r2SCAN predicts that ordered Zr₀.₂₅Ti₀.₇₅O₂ (Cm) has an energy of formation of -3.44 eV per atom.

HSE06+D3 predicts that InGa2TeSe2 (P3m1) (at 2 GPa) has a change in volume of -7.561 %.

r2SCAN predicts that ordered Hf₀.₂₅Zr₀.₇₅S₁.₅Se₀.₅ (R3̄m) has a mean electron mass of 0.31 electron masses.

HISS predicts that Ca₃Ag₂Ga (P4/mmm) ((100)-plane biaxial strain: +1%) has a volume of 26.4 Å³ per atom.

PBEsol predicts that MnF₃ (Pm3̄m) has a density of states within about 0.2 eV of the Fermi level of 0.137 states/eV per atom, a spin polarisation near the Fermi level of 100 %, a shear modulus (Hill average) of 49.17 GPa, a Young's modulus (Hill average) of 129.2 GPa, an elastic constant C11 of 270.4 GPa and an elastic constant C12 of 38.38 GPa.

PBEsol predicts that Ca₂Hf₂ZrO₈ (C2/m) has an energy of formation of -3.47 eV per atom.

r2SCAN gives Au2HgGeTe2S2 (C2) a mean electron mass of 0.25 electron masses.

r2SCAN predicts that TiNi6Sb (P4/mmm) has a volume of 12.0 Å³ per atom.